r²SCAN+rVV10 gives C6H5Cl2NO in P21/c a CBM effective mass of 2.50 mₑ. r2SCAN predicts that BaSrCuGe2Si in Fmmm, #69 has a theoretical E_gap of 0.00 eV. r²SCAN+rVV10 predicts that the protactinium bromide PaBr4 in I41/amd, #141 has a Vzz at the Br nucleus of 12.4 ×10²¹ V/m², a Br-site field-gradient asymmetry parameter of 0.53, an absolute value of the nuclear quadrupole coupling constant of bromine of 92.3 MHz and a highest-frequency Br NQR line of 48.3 MHz. r2SCAN predicts that Sc3Pt4Al4 in Immm has a DOS at the Fermi level of 0.59 per eV per atom. r2SCAN gives the yttrium platinum aluminum silicide Y2PtAl6Si4 in R-3m, #166 an interband imaginary permittivity ε″ at 3 eV of 17 and an interband imaginary permittivity ε″ at 5 eV of 12. r2SCAN gives SrAg6Ge2 in P4/mmm a DOS at the Fermi level of 0.29 per eV per atom. r2SCAN predicts that the niobium gallium antimonide Nb5GaSb2 in I4/mcm, #140 has a 400–700 nm absorption cross section per volume of a sphere in water in the small-particle limit of 13 μm²/μm³ and a 700–1350 nm absorption cross section per volume of a sphere in water in the small-particle limit of 4.4 μm²/μm³. r2SCAN gives Y5Pt2As in I4/mcm a bare plasma frequency ωpl of 2.03 eV, a root mean square (RMS) electron velocity on the Fermi surface of 2.37 ×10⁵ m/s, a ρ0 × λ of 30.8 ×10⁻¹⁶ Ω m², a ħω_p,min of 1.98 eV, a max. plasma freq. of 2.06 eV and a ρλ along the most favorable axis of 29.8 ×10⁻¹⁶ Ω m². r2SCAN gives the niobium vanadium boride NbV2B4 in Immm, #71 an unscreened Drude plasma frequency ħω_p of 4.90 eV, a lowest bare plasma energy over all polarisations of 4.62 eV, a −ε1/ε2 at 633 nm of 0.04, a solar energy absorption of an opaque layer of 41 %, a daylight transmission at 10 nm thickness of 24 % and an absorptive part ε2 of the interband dielectric function averaged from 800 to 2500 nm of 36. r2SCAN gives Y2Au6Al intermetallic in P-3m1, #164 a L* of 90, an a* of -5, a color parameter b* of 12 and a C* of 13. r2SCAN gives the nickel zinc silicide NiZnSi in P4/nmm, #129 a wavelength of the dip in R(λ) of 410 nm and a dip reflectivity R_dip of 35 %. r²SCAN with spin–orbit coupling predicts that the rubidium lead lanthanum bromide RbPb2LaBr8 in P2/m, #10 has a spin-orbit-induced spin splitting in the valence band of 0.00 meV, a spin-splitting parameter α of the valence band of 0.00 eV Å, a CB spin splitting of 0.00 meV and a spin-splitting strength α in the conduction band of 0.00 eV Å. r²SCAN+rVV10 gives Ba2AuTe3 in Cmcm a reflectance at a wavelength of 450 nm of 30 %, a reflectance at a wavelength of 550 nm of 21 %, a reflectance at a wavelength of 633 nm of 18 % and a reflectance at a wavelength of 650 nm of 16 %. r2SCAN predicts that V2W2Mo3 intermetallic in C2/m, #12 has a mean Bader charge on vanadium atoms of 0.68 e, a mean Bader charge on tungsten atoms of -0.52 e and a mean Bader charge on molybdenum atoms of -0.10 e. r2SCAN predicts that the niobium ruthenium germanide Nb2Ru3Ge2 in R3m, #160 has a 4p-projected electron count per Ge site in the occupied bands of 2.8 and a centre of gravity of the occupied Ge 4p states with respect to the top of the valence band of -3.80 eV. r²SCAN+U+rVV10 gives K2MnGeBr6 in R-3, #148 a ΔHf of -1.32 eV atom⁻¹.